DFT results

Within PET-OMAD-S (machine-learned potential), Cd2HgS2Se (Imm2) is found to have a lowest ω_opt(Γ) (< 0 if imaginary) of 27.85 cm⁻¹, a direction-averaged lattice contribution to the thermal conductivity at room temperature of 1.834 W m⁻¹ K⁻¹ and an orientation-averaged phonon thermal conductivity at room temperature for isotopically pure material of 1.850 W m⁻¹ K⁻¹.